With vdW-DF2, we obtain for V substituting for Ti in TiSn2S6 in P-3m1 (1 in 4) (remark: doubtful: it includes the strain energy of another functional's geometry) a substitution energy of 1.90 eV.
Calculations on SrAg2 in Imma with r2SCAN yield a density of states within about 0.2 eV of the Fermi level of 0.338 states/eV per atom.
Calculations on substitutional indium on the tin site (In_Sn) (site 2 of 5) in NaSn2 in C2/m (on 1 of 16 sublattice sites) with PBEsol yield a density of states within about 0.4 eV of the Fermi level of 0.212 states/eV per atom.
Calculations on MnZnS2(110) surface in P4/mmm (7.3 Å thick) with PET-OMat-S (machine-learned potential) yield a surface energy of 0.28 J/m².
Calculations on a neutral lattice vacancy (V_Fe) in α-elemental iron (32-atom cell, chemical potentials of the pure elements) with PBEsol yield a formation energy of 2.51 eV. Experimentally, Fe (α, Im-3m) has a vacancy formation energy of 1.6 eV (paramagnetic).
With PBE, we obtain for a 2D form of CdGeBrCl5 (remark: doubtful: it includes the strain energy of another functional's geometry) an energy of mixing from CdGeBr6 and CdGeCl6 as such sheets of 0.876 meV/atom.
With PW91, we obtain for a neutral Mo vacancy (site 2 of 2) in TiMo3N4 in P-6m2 (32-atom cell, from the pure elements) (remark: doubtful: it includes the strain energy of another functional's geometry) a formation energy of 0.98 eV.
With PBEsol, we obtain for B20 AuBe(001) surface (4.7 Å thick) a work function of 4.86 eV.
With PBEsol, we obtain for Ti2CO(10-10) surface in R-3m (5.2 Å thick) a mean distance to the nearest neighbour of 1.953 Å, a distance between the film's outermost nuclei of 4.258 Å and a shortest distance between two atoms of 1.912 Å.
With PBE, we obtain for TaNb3N4(11-20) surface in P-6m2 (4.5 Å thick) a surface energy of 2.43 J/m².
With vdW-DF-cx, we obtain for B3NP2(100) surface in Imm2 (7.5 Å thick) (remark: doubtful: it includes the strain energy of another functional's geometry) a surface energy of 1.61 J/m².
With r2SCAN+rVV10, we obtain for a 2D form of SnBiSbSe4 in R3m (1-layer slab) (remark: doubtful: it includes the strain energy of another functional's geometry) a formation energy of -0.34 eV per atom.
With HSE06@PBE, we obtain for In3Ga2AlP6 in Cm a calculated widest gap near the Fermi level of 1.531 eV and a calculated gap between filled and empty levels of 1.531 eV.
With PBE, we obtain for a 2D form of CrNbSe4 in P2/m (1-layer slab) a net magnetic moment of 0.42 μB per atom.
Calculations on substitutional tin on the indium site (Sn_In) in InAl3O6 in R3 (on 1 of 4 sublattice sites) with LDA (remark: doubtful) yield a net spin moment of the cell of 0.499 μB and a largest spin moment on one atom of 0.167 μB.
Calculations on In2GaSb3(100) surface in I-4m2 (9.2 Å thick) with r2SCAN yield an electron affinity of 4.05 eV.
With PBEsol, we obtain for Mn2ZnAl(110) surface in P4/mmm (7.7 Å thick) a density of states within about 0.2 eV of the Fermi level of 0.877 states/eV per atom, a spin polarisation near the Fermi level of -27.56 % and a largest spin moment on one atom of 3.043 μB.
Calculations on Pd3IrPt2Ge3 in Pm with vdW-DF-C09 yield a volume of 15.2 Å³ per atom.
Calculations on CaLaAlO4(100) surface in I4mm (5.6 Å thick) with vdW-DF-C09 yield an ionization potential of 3.88 eV.
With PBE+D3(BJ), we obtain for a 2D form of antimony(III) sulfide in C2/m (1-layer slab) an ionization potential of 6.08 eV.
Calculations on substitutional zinc on the platinum site (Zn_Pt) in L12 PtAu3 in Pm-3m (on 1 of 8 sublattice sites) with PBEsol yield a lattice constant a of 4.034 Å, a mean distance from the doped site to its 12 nearest neighbours of 2.836 Å and a change in volume per atom of -0.164 %.
Calculations on a neutral cobalt-site vacancy (V_Co) (next to 4 Co, 4 Fe and 4 Pt) in Fe2Pt3Co3 in P-4m2 (32-atom cell, chemical potentials of the pure elements) with PBE yield a formation energy of 1.63 eV.
Calculations on molybdenum mononitride(11-20) surface in P63/mmc (7.2 Å thick) with AM05 yield a work function of 3.93 eV. When MoN (phase not stated) is measured, the work function is 5.33 eV (capacitor top electrode material).
With WC, we obtain for Li3Ga2AlSO5 in P1 a volume of 10.0 Å³ per atom.
Calculations on Hg2Zn3S4Se in R3m with Stillinger-Weber (force field) yield a bulk modulus of 81 GPa.
Calculations on α-zirconium monosilicide(010) surface in Pnma (7.5 Å thick) with PW91 yield a work function of 3.56 eV.
Calculations on TiAuCu2 in P4/mmm with PET-OMat-S (machine-learned potential) yield a formation energy of -0.11 eV per atom.
With PBEsol, we obtain for Ga substituting for Sn (4-fold site) in Sn2Si3C2Ge3 in Cm (1 in 6) a lattice constant a of 6.386 Å, a lattice constant b of 3.687 Å, a lattice constant c of 15.88 Å, a mean distance from the doped site to its nearest neighbour of 1.981 Å and a change in volume per atom of -2.140 %.
With PBE+D3(BJ), we obtain for the (11-20) surface of GaAl4Sb5 in R3m (8.7 Å film) an ionization potential of 4.80 eV.
With PBEsol, we obtain for NaCl-type aluminium arsenide a density of states within about 0.4 eV of the Fermi level of 0.365 states/eV per atom.
Calculations on Ru4GeB in P4mm with revTPSS yield a density of states within about 0.4 eV of the Fermi level of 0.811 states/eV per atom.
With PBEsol, we obtain for the (010) surface of SnGe3Te4 in Cm (8.4 Å film) a calculated smallest direct gap of 0.481 eV.